Computed values

compound, space group, case, method, remark, result
Li2CS3, P21/m, -, rVV10, -, harmonic mean of the directional hole effective masses 1.446 m0; G_VRH 11.71 GPa; E_VRH 30.49 GPa; ν_VRH 0.302; longitudinal sound velocity v_l (polycrystalline) 4.897 km s⁻¹
Rb2SrOsO6, Fm-3m, -, r2SCAN+D3(BJ), doubtful, harmonic mean of the directional hole effective masses 2.925 m0
NaLuPoTe, P3m1, superlattice period 3 + 3, GGA-PBEsol, -, harmonic mean of the directional hole effective masses 0.213 m0; G_VRH 19.28 GPa; E_VRH 47.99 GPa; ν_VRH 0.245; longitudinal sound velocity v_l (polycrystalline) 2.817 km s⁻¹; polycrystalline shear wave velocity 1.637 km s⁻¹
Cs5CuSbAs, R3m, -, r2SCAN+D3(BJ)-ATM, -, harmonic mean of the directional hole effective masses 0.899 m0; maximum phonon frequency at Γ (simulation cell) 261.6 cm-1; excess enthalpy over a mechanical mixture of R-3m Cs5CuSb2 and R-3m Cs5CuAs2 0.185 meV/atom
CsLi2RhCl6, R-3, -, vdW-DF3-opt2, doubtful, harmonic mean of the directional hole effective masses 3.384 m0
GeSc4STe6, P-3m1, -, r2SCAN+rVV10, doubtful: the gap is so narrow that the bands may be inverted, harmonic mean of the directional hole effective masses 0.378 m0
KMg4P3, P4/mmm, -, AM05, doubtful, harmonic mean of the directional hole effective masses 0.743 m0
Sn2TiS2Se4, P-3m1, -, MS0, -, harmonic mean of the directional hole effective masses 0.486 m0
Ba2TlInSb2, Cm, -, rev-vdW-DF2, -, harmonic mean of the directional hole effective masses 0.399 m0; excess enthalpy over a mechanical mixture of P63mc BaTlSb and P63mc BaInSb 1.477 meV/atom
Cu2Ga2SeTe3, C2, -, r2SCAN+SOC, -, harmonic mean of the directional hole effective masses 0.156 m0
Zr4S5Se3, Pm, -, LDA, -, harmonic mean of the directional hole effective masses 0.297 m0
Al2GaSbAs2, P1, -, TASK, -, harmonic mean of the directional hole effective masses 0.282 m0
Mg2Nb2O7, C2/m, -, GGA-PBEsol, -, harmonic mean of the directional hole effective masses 1.527 m0; G_VRH 33.43 GPa; E_VRH 91.00 GPa; ν_VRH 0.361; longitudinal sound velocity v_l (polycrystalline) 6.284 km s⁻¹
Ga7NP6, I-4m2, -, r²SCAN, -, harmonic mean of the directional hole effective masses 0.241 m0
NaLuPo2, R-3m, -, revTPSS, -, harmonic mean of the directional hole effective masses 0.183 m0
BaMg2Pb3S6, C2/m, -, GGA-PBEsol, -, harmonic mean of the directional hole effective masses 0.366 m0; G_VRH 27.00 GPa; E_VRH 69.94 GPa; ν_VRH 0.295; longitudinal sound velocity v_l (polycrystalline) 4.012 km s⁻¹
KCuF2, I-42d, -, mBJ, -, harmonic mean of the directional hole effective masses 8.617 m0
Al6P2AsSb3, P3m1, -, r2SCAN+D3(BJ), -, harmonic mean of the directional hole effective masses 0.304 m0
ZnHfO3, R3c, -, SCAN+rVV10, -, harmonic mean of the directional hole effective masses 2.868 m0
Sn5SiO12, Cm, -, GGA-PBEsol, -, harmonic mean of the directional hole effective masses 4.439 m0; maximum phonon frequency at Γ (simulation cell) 1040 cm-1
Rb2KNa3F6, C2, -, r²SCAN, doubtful, harmonic mean of the directional hole effective masses 3.660 m0
La2S2BrI, Pmm2, -, r2SCAN+D4, -, harmonic mean of the directional hole effective masses 0.837 m0
MgPbPAs, I212121, -, TASK, -, harmonic mean of the directional hole effective masses 0.267 m0
Sc2InYN4, P4mm, -, mBJ, -, harmonic mean of the directional hole effective masses 0.466 m0
Al4N3P, Cm, -, r2SCAN-L, -, harmonic mean of the directional hole effective masses 0.361 m0
In4GaAl3P8, I-4m2, -, r²SCAN, -, harmonic mean of the directional hole effective masses 0.260 m0
Ga4Al2As3P3, P3m1, -, GGA-PBEsol, -, harmonic mean of the directional hole effective masses 0.226 m0; G_VRH 45.00 GPa; E_VRH 113.0 GPa; elastic tensor component C11 142.8 GPa; elastic tensor component C12 50.22 GPa
BaCdPt2O6, Amm2, -, TASK, doubtful, harmonic mean of the directional hole effective masses 2.191 m0
barium metatantalate, P-31m, -, LDA, -, harmonic mean of the directional hole effective masses 1.069 m0
Mg2HgSSe2, P3m1, -, r2SCAN+SOC, -, harmonic mean of the directional hole effective masses 0.289 m0
HfZrS3Se, Cm, -, r2SCAN+D3(BJ), -, harmonic mean of the directional hole effective masses 0.745 m0
Zn5S2SeTe2, Cm, -, r²SCAN, doubtful, harmonic mean of the directional hole effective masses 0.304 m0